Calculations on $\mathrm{H_{i}}^{×}$ in P in Amm2 (24-atom supercell, referenced to the pure elements) with SevenNet-l3i5+D3(BJ) (machine-learned potential) (remark: doubtful: it relaxed to a cell whose proportions differ from the given one's by over 8%) yield a formation energy of -0.08 eV. Calculations on $\mathrm{Fe_{V}}^{×}$ in V$_2$FePt$_6$ in P$\bar{6}$2m (27-atom supercell, referenced to the pure elements) with PBEsol (remark: not the ground state) yield a formation energy of 0.88 eV. With HSE06, we obtain for $\mathrm{Vac_{As}}^{×}$ (site 2 of 2) in ordered La$_4$As$_{2.5}$P$_{0.5}$ in I$\bar{4}$ (28-atom supercell, referenced to the pure elements) (remark: doubtful: it includes the strain energy of another functional's geometry) a formation energy of 4.18 eV. Calculations on the (100) surface of MoNi8 in I4/mmm (11.2 Å film) with PBEsol (remark: doubtful: the cells may be in different spin or electronic states, so their differences needn't come from the stated change) yield an E$_{surf}$ of 2.77 J/m². With PBEsol, we obtain for the (1 0 0) Rb$_2$CrCl$_4$ surface in I4/mmm (7.4 Å thick) a work function of 3.33 eV. With HSE06, we obtain for the (0 1 0) PtSeTe surface in C2/m (9.9 Å thick) a density of states N(E) averaged over approximately E$_F$ ± 0.2 eV of 0.321 states/eV per atom. With PBEsol, we obtain for the (10$\bar{1}$1) Ta$_3$In$_2$Se$_6$ surface in R32 (10.1 Å thick) a work function of 4.11 eV. With HSE06, we obtain for the (0001) D024 TiPt$_3$ surface in P6$_3$/mmc (15.7 Å thick) a density of states N(E) averaged over approximately E$_F$ ± 0.2 eV of 0.374 states/eV per atom. With r2SCAN, we obtain for Y$_2$RhSi$_2$ in P4/mbm a volume of 19.1 A^3/atom. With AM05, we obtain for $\mathrm{N_{i}}^{×}$ in Sc$_6$AlN$_7$ in R$\bar{3}$ (28-atom supercell, referenced to the pure elements) (remark: doubtful: it includes the strain energy of another functional's geometry) a formation energy of 2.73 eV. With PET-MAD-S 1.6 (machine-learned potential), we obtain for YZr$_3$C$_2$S$_2$ in P3m1 a second-order elastic constant C$_{44}$ of 111.2 GPa, a Poisson's ratio (Voigt–Reuss–Hill average) of 0.206, a speed of sound (longitudinal, polycrystalline) of 6.884 km/s, an isotropic aggregate V$_S$ of 4.188 km/s and a Debye temperature derived from elastic moduli of 543.2 K. Calculations on $\mathrm{Co_{W}}$ in SrWO$_4$ in C2/c (sublattice concentration 1/4) with PBEsol+SOC yield a net μ$_{spin}$ per cell of 1.005 μ_B, a largest atomic spin magnetic moment of 0.489 μ_B and a maximum absolute local orbital moment of 0.011 μ_B.